Task: estimate the r2SCAN+rVV10 result for Gd3 K3 P4 S16 (space group C2/c).
Answer: dNN(P–S) 2.02 Å, dNN(Gd–S) 2.78 Å and dNN(K–S) 3.16 Å